Computed values

hexagonal CrTa2B6 (space group P6/mmm) by DFT (r2SCAN) → computed band gap 0.0 eV
AgScSe2 (space group P21/m) by DFT (r2SCAN) → volume 26 Å³/atom
orthorhombic TiScLiO4 (space group Pmc21) by hybrid DFT (HSE06) → computed least direct gap 4.62 eV
hexagonal GaZnY (space group P63mc) by DFT (r2SCAN) → bulk modulus 81 GPa
tetragonal Ni4Nb9Ge (space group I4/mcm) by DFT (r2SCAN) → volume 16 Å³/atom
monoclinic V3La2KO9 (space group C2/m) by DFT (r2SCAN) → density 5.91 g/cm³, energy above competing phases 18 meV/atom, cohesive energy 6.27 eV/atom, states at Fermi level 0.22 per eV per atom
GdPd7B2 (space group C222) by r2SCAN, from the Fermi surface → mean plasma frequency 3.00 eV
tetragonal Zn2IrTh6 (space group I4/m) by DFT (PBE) → formation energy -0.3 eV/atom